DFT (r2SCAN) predicts that the 4H polytype of SiC (P6₃mc) in which oxygen occupies 1.56% of the carbon sites (7.6×10²⁰ dopants per cm³) (ordered neutral k-site dopants, 4 Si neighbors, undoped-host lattice (r2SCAN), site sym. m, w/o SOC) (remark: not checked against measurements; another form is close in energy, and other methods may prefer it) has a calculated mean energy of the in-gap impurity band above the valence band maximum of 1.03 eV, a calculated E_min − E_VBM for the impurity band in the gap of 0.86 eV, a calculated energy above the VBM of the top of the impurity band in the bandgap of 1.11 eV, a fractional occupation of the impurity band in the band gap of 100 %, a degree of localisation on O of the impurity band in the gap of 18 % and a degree of localisation of the in-gap impurity band on the atoms neighbouring O of 37 %. TASK on r²SCAN geometries gives InAs (F-43m) with Cl on 6.25% of the As sites (1.1×10²¹ cm⁻³) (periodic array of neutral dopants, at the undoped r2SCAN+rVV10 lattice, site symmetry mm2, no spin-orbit coupling) (remark: not checked against measurements; the host is distorted throughout the cell) a calculated mean energy of the in-gap impurity band above the valence band maximum of 0.07 eV, a calculated E_min − E_VBM for the impurity band in the gap of -0.16 eV, a calculated energy above the VBM of the top of the impurity band in the bandgap of 0.20 eV, a fractional occupation of the impurity band in the band gap of 100 %, a degree of localisation on Cl of the impurity band in the gap of 7 % and a degree of localisation of the in-gap impurity band on the atoms neighbouring Cl of 30 %.